Li1 P1 S4 Zn1 (I-4, No. 82), germanium-for-phosphorus substitution (Ge_P), 1 of 5 replaced; DFT (r2SCAN); net spin magnetic moment per cell 0.928 μB; largest single-site spin moment (m_max) 0.085 μB
γ-NaFeO2, neutral iron vacancy (V_Fe), 32-atom simulation cell; DFT-PBEsol; net spin magnetic moment per cell 1.999 μB; largest single-site spin moment (m_max) 3.378 μB
AlNbO4 (Pbcn), Zn substituting for Al, 1 in 8; DFT (r2SCAN); net spin magnetic moment per cell 1 μB; largest single-site spin moment (m_max) 0.095 μB
Ge3Si11 (R3m), neutral Ge vacancy (next to 3 Ge and 1 Si), 42-atom cell; DFT-PBE; net spin magnetic moment per cell 0.002 μB; largest single-site spin moment (m_max) 0.001 μB